First-principles data

We ran r²SCAN on AgLa3Ru2 (No. 123) and found that its permittivity at 633 nm (ε1) is 2.6 and its permittivity at 633 nm (ε2) is 22.
When B9Cs4Se9 (No. 2) is calculated with HSE, the calculated least direct gap is 3.43 eV and the calculated band gap with spin-orbit coupling is 3.31 eV.
When AsLaSe (No. 139) is calculated with r2SCAN+rVV10, the nearest neighbours (As–As) is 2.87 Å and the nearest neighbours (La–Se) is 3.00 Å.
When F5LiU (No. 88) is calculated with r2SCAN+U, the electron density of states mass is 11 m_e, the effective density of conduction states at 300 K is 9.1e+20 per cm³, the distance to the next conduction band of its spin is 0.00 eV, the distance to the conduction bottom of the other spin is 1.09 eV, the hole mass is 25 m_e and the hole density of states mass is 8.0 m_e.
We ran r2SCAN+rVV10 on MnN2Cl2 (C2/m) and found that its mean electron mass is 6.60 m_e.
We ran r2SCAN+rVV10 on C22H28I2N4Ni (No. 2) and found that its electron mass (at 20° from [110]) is 22 m_e.
We ran r2SCAN shifted to the HSE06 gap on CaF8Hg3 (No. 221) and found that its refractive index at long wavelengths is 1.69, its electronic permittivity is 2.85, its refractive index at 589 nm is 1.71, its Abbe number is 39, its onset of direct absorption at 1 per μm is 4.66 eV and its calculated onset above band gap is 0.95 eV.
We ran r2SCAN+rVV10 on Br2CdITl (No. 11) and found that its mean electron mass is 0.54 m_e.